Relaxed structures from a DFT study of Mo on Ru's site at the antiphase boundary on (110) in RuAl (Pm-3m)

They can include metastable forms and reference structures, such as a clean host or a free molecule. Learned potentials proposed many of the starting structures, and made any amorphous part.

A guest at one site (Al66MoRu65), relaxed in r2SCAN:
132
Lattice="0 8.4377 0 -8.9495 0 0 -1.4916 0.5593 23.3739" pbc="T T T"
Ru -5.956 1.663 0.782
Al -7.445 3.924 0.943
Al -4.47 3.924 0.942
Ru -5.957 6.069 0.915
Al -1.482 8.14 0.935
Ru -8.943 1.812 0.966
Ru -2.972 1.812 0.967
Al -1.484 3.909 0.99
Ru -8.953 6.018 0.951
Ru -2.961 6.019 0.952
Al -7.539 8.098 1.059
Al -4.377 8.097 1.062
Al -7.439 1.807 3.048
Al -4.476 1.807 3.05
Ru -5.956 3.911 3.033
Al -1.481 1.836 3.072
Ru -8.921 3.923 3.066
Ru -2.992 3.923 3.068
Al -7.445 6.033 3.058
Al -4.469 6.034 3.058
Al -1.482 6.011 3.068
Ru -8.973 8.142 3.099
Ru -5.957 8.145 3.061
Ru -2.939 8.142 3.099
Ru -8.936 1.818 5.168
Ru -5.957 1.82 5.162
Ru -2.978 1.819 5.168
Al -7.44 3.925 5.168
Al -4.476 3.925 5.168
Al -1.482 3.925 5.165
Ru -8.938 6.036 5.17
Ru -5.957 6.035 5.166
Ru -2.975 6.036 5.17
Al -7.442 8.143 5.176
Al -4.473 8.143 5.176
Al -1.482 8.144 5.213
Al -7.445 1.808 7.26
Al -4.471 1.808 7.26
Al -1.483 1.807 7.26
Ru -8.942 3.918 7.285
Ru -5.958 3.919 7.29
Ru -2.974 3.917 7.285
Al -7.446 6.025 7.26
Al -4.469 6.025 7.259
Al -1.483 6.026 7.261
Ru -8.937 8.138 7.296
Ru -5.958 8.136 7.291
Ru -2.979 8.137 7.296
Al -7.449 3.952 9.321
Al -4.464 3.951 9.321
Al -1.482 3.951 9.32
Al -7.445 8.17 9.326
Al -4.468 8.17 9.327
Al -1.481 8.17 9.326
Ru -8.939 1.829 9.475
Ru -5.956 1.829 9.477
Ru -2.973 1.828 9.476
Ru -8.938 6.046 9.475
Ru -5.956 6.046 9.478
Ru -2.973 6.047 9.476
Ru -7.455 2.36 11.572
Ru -4.472 2.361 11.574
Ru -1.488 2.36 11.573
Ru -7.455 6.576 11.572
Ru -4.472 6.578 11.574
Ru -1.489 6.579 11.573
Al -8.947 4.456 11.729
Al -5.962 4.455 11.729
Al -2.979 4.456 11.73
Al -8.942 8.674 11.723
Al -5.966 8.674 11.724
Al -2.98 8.675 11.724
Al -8.939 2.382 13.79
Al -5.965 2.382 13.79
Al -2.978 2.382 13.79
Ru -7.453 4.49 13.761
Ru -4.468 4.489 13.766
Ru -1.487 4.489 13.766
Al -8.942 6.6 13.789
Al -5.964 6.6 13.79
Al -2.977 6.601 13.788
Ru -7.452 8.708 13.759
Ru -4.474 8.709 13.754
Ru -1.482 8.71 13.754
Al -2.978 8.703 15.837
Ru -7.452 2.375 15.888
Ru -4.474 2.373 15.881
Ru -1.483 2.373 15.881
Al -8.934 4.484 15.882
Al -5.971 4.485 15.883
Al -2.979 4.485 15.886
Ru -7.454 6.59 15.884
Ru -4.472 6.591 15.879
Ru -1.485 6.591 15.879
Al -8.937 8.703 15.874
Al -5.969 8.702 15.874
Al -8.935 2.366 18
Al -5.973 2.367 18.001
Al -2.979 2.397 17.977
Ru -7.455 4.472 18.018
Ru -4.489 4.483 17.984
Ru -1.469 4.484 17.983
Al -8.941 6.593 17.993
Al -5.966 6.593 17.992
Al -2.98 6.571 17.982
Ru -7.454 8.705 17.989
Ru -4.437 8.704 17.951
Ru -1.522 8.703 17.951
Al -9.034 8.661 19.988
Al -5.871 8.662 19.989
Ru -4.466 2.377 20.083
Ru -1.49 2.377 20.082
Al -8.941 4.487 20.109
Al -5.966 4.486 20.108
Al -2.977 4.473 20.061
Ru -7.453 6.636 20.138
Ru -4.459 6.583 20.098
Ru -1.499 6.584 20.098
Al -2.979 8.702 20.115
Ru -7.455 2.23 20.267
Al -2.977 2.368 22.212
Al -9.118 2.56 22.211
Al -5.784 2.561 22.211
Ru -7.451 4.483 22.212
Ru -4.402 4.556 22.212
Ru -1.55 4.556 22.214
Al -8.953 6.567 22.213
Al -5.949 6.565 22.213
Al -2.976 6.702 22.211
Ru -10.329 8.728 22.21
Ru -4.575 8.727 22.213
Mo -7.449 8.941 22.21
